* 3C-SiC, carbon-on-silicon antisite defect paired with nitrogen at the carbon position, 3C polytype, q = 0, S = 1/2, near-C3v symmetry: HSE06 net spin magnetization summed over all C sites 0.59 electrons, net spin magnetization summed over all N sites 0.02 electrons, net spin magnetization summed over all Si sites 0.40 electrons